Q: What does HSE06@PBE give for zinc-blende aluminum monophosphide (biaxially strained by +3% in the (111) plane)?
A: The computed smallest direct gap is 3.417 eV.
In the lab, unstrained AlP (zincblende, F-43m) shows a smallest direct gap of 3.62 eV (300 K, excitonic gap, photoluminescence).

Q: What does DFT (LDA) give for PtZrSe4 (C2/m)?
A: The computed band gap is 0.00 eV.